Computed values

TS of the protolysis TaBr5(g) + N2H4(g) → Ta(NH2NH)Br4(g) + HBr(g), spin multiplicity 1, reaction step 1/2 / ωB97X-D3(BJ) / d(Ta–Br) for the bond broken by the reaction: 3.76 Å / MBO of the Ta–Br bond that breaks in the reaction: 0.17 / d(H–N) for the bond broken by the reaction: 1.05 Å / MBO of the H–N bond that breaks in the reaction: 0.82 / separation of the tantalum and nitrogen atoms between which the reaction forms a bond: 2.19 Å / Ta-N Mayer bond order (bond formed by the reaction): 1.21
gaseous TaBr⁻, quartet, anion of: tantalum monobromide / ωB97X-D3(BJ) / interatomic distance d(Ta-Br): 2.581 Å
transition state for the gas-phase abstraction reaction TaBr5 + CH3 → TaBr4 + CH3Br, on the doublet potential energy surface / ωB97X-D3(BJ) / length of the breaking Ta–Br bond: 2.47 Å / Ta-Br Mayer bond order (breaking bond): 1.08 / length of the forming C–Br bond: 2.51 Å / forming-bond C-Br Mayer BO: 0.32
pre-reaction complex for the gas-phase abstraction reaction TaBr5 + SiH3 → TaBr4 + SiH3Br, 2S+1 = 2 / ωB97X-D3(BJ) / d(Ta–Br) for the bond broken by the reaction: 2.48 Å / MBO of the Ta–Br bond that breaks in the reaction: 1.08 / separation of the silicon and bromine atoms between which the reaction forms a bond: 3.33 Å / Si-Br Mayer bond order (bond formed by the reaction): 0.07
vapor-phase ligand metathesis of TaBr5 with BH3 giving TaHBr4 and BH2Br / ωB97X-D3(BJ) / Ta–Br bond distance (reacting bond, first reactant): 2.46 Å / Mayer bond index for the Ta-Br bond that reacts in the first reactant: 1.15 / Hirshfeld atomic charge on tantalum in reactant 1: 0.48 e / length of the boron–hydrogen bond that reacts in the second reactant: 1.20 Å / Mayer bond order of the second reactant's reacting boron–hydrogen bond: 0.98 / q_Hirshfeld(B) in reactant 2: 0.18 e